Within r2SCAN+rVV10, an As-on-S substitution (As<sub>S</sub>) (site 1 of 2) in GaSH (space group P1) (sublattice concentration 1/8) (remark: doubtful: the cell isn't fully relaxed) is found to have a substitution energy of 2.3 eV.
A neutral Al antisite on the Pd site (Al<sub>Pd</sub>) in PdCuZnAl (space group P4mm) (32-atom supercell, elemental reference states) was studied in optB88-vdW (remark: doubtful: it includes the strain energy of another functional's geometry), where its formation energy equals 1.6 eV.